crystal & case & method & remark & result \\
\hline
amorphous In-Ga-Zn oxide (In:Ga:Zn = 3:1:1) & O atom (bonded to 1 In and 2 Ga; 2.15 Å from the defect) at interstitial H (charge +1; as a hydroxyl; nearest metals In at 2.6 Å, Ga at 2.7 Å, In at 2.7 Å, In at 2.8 Å and In at 2.8 Å) & HSE06 on r2SCAN geometries & such values missed their lab check; a learned potential made the glass & ¹⁷O QCC (C_Q) 5.76 MHz \\
hydroxylated bixbyite In$_{2}$O$_{3}$(111) with 3.4 bridging OH/nm² & reaction O-InMe2* + OH → O-InMe(OH)* + Me (ligand's substitution by a radical; following O-H* + InMe3 → O-InMe2* + CH4; the grafted In is bonded to one O and one OH of the surface), 1.78 nm² surface cell & HSE06-D3(BJ)//r2SCAN+rVV10 & not checked against measurements; a barrierless path may exist; a lower path may exist; the surface has already gained unpaired spins & activation energy from the adsorbed state 0.13 eV \\